r²SCAN gives Y2SbO2 (space group I4/mmm) an optical absorption per unit volume of a small spherical particle in water between 400 and 700 nm of 26 μm²/μm³ and an optical absorption per unit volume of a small spherical particle in water between 700 and 1350 nm of 3.8 μm²/μm³.
r²SCAN gives Zr6CoP2 (space group P-62m) an optical absorption per unit volume of a small spherical particle in water between 400 and 700 nm of 15 μm²/μm³ and an optical absorption per unit volume of a small spherical particle in water between 700 and 1350 nm of 4.2 μm²/μm³.
r²SCAN+U predicts that AgMnO3 (space group Im-3) has an optical absorption per unit volume of a small spherical particle in water between 400 and 700 nm of 13 μm²/μm³ and an optical absorption per unit volume of a small spherical particle in water between 700 and 1350 nm of 12 μm²/μm³.
r²SCAN predicts that Sc2Pd3Ag3 (space group P63/mmc) has an optical absorption per unit volume of a small spherical particle in water between 400 and 700 nm of 13 μm²/μm³ and an optical absorption per unit volume of a small spherical particle in water between 700 and 1350 nm of 4.5 μm²/μm³.
r²SCAN predicts that Sr2Mg3 (space group Fdd2) has an optical absorption per unit volume of a small spherical particle in water between 400 and 700 nm of 44 μm²/μm³ and an optical absorption per unit volume of a small spherical particle in water between 700 and 1350 nm of 3.7 μm²/μm³.
r²SCAN gives Hf8RhPd3 (space group P4/mmm) an optical absorption per unit volume of a small spherical particle in water between 400 and 700 nm of 14 μm²/μm³ and an optical absorption per unit volume of a small spherical particle in water between 700 and 1350 nm of 5.2 μm²/μm³.
r²SCAN predicts that Ti5Mo (space group P4/mmm) has an optical absorption per unit volume of a small spherical particle in water between 400 and 700 nm of 14 μm²/μm³ and an optical absorption per unit volume of a small spherical particle in water between 700 and 1350 nm of 5.3 μm²/μm³.
r²SCAN predicts that HfTa2Rh5 (space group Pbam) has an optical absorption per unit volume of a small spherical particle in water between 400 and 700 nm of 8.6 μm²/μm³ and an optical absorption per unit volume of a small spherical particle in water between 700 and 1350 nm of 3.5 μm²/μm³.